When an O atom (bonded to 1 In, 2 Ga and 1 Zn; 3.62 Å from the defect) at interstitial H (charge +1; as a hydroxyl; nearest metals Ga at 2.3 Å, Zn at 2.6 Å, In at 2.8 Å, In at 2.9 Å and In at 3.0 Å) in amorphous InGaZnO4 is calculated with LAK on r2SCAN geometries (remark: such values missed their lab check; a learned potential made the glass; includes a lasting rearrangement of the glass; the sign means little, as η is near 1), the ¹⁷O quadrupolar coupling constant C_Q is 2.42 MHz.